Calculated properties

Formula, Space group, System, Theory, net magnetization [Bohr magnetons per atom], experiment
CrGe2F6, P-1, "nanosheet, 2-layer", r2SCAN+rVV10, 0.44, -
Ce2Fe2O3S2, I4/mmm, -, PBEsol, 0.54, -
Ni3PtCo2, Amm2, -, optPBE-vdW, 0.95, -
FeCo, Pm-3m, -, LDA (VWN), 2.18, "saturation moment per atom = 2.35 μB (CuZn type, 0 K, ordered state)"